Calculated properties

[DFT-HSE06] Ra2CuO2Cl in R-3m: theoretical E_gap = 3.5 eV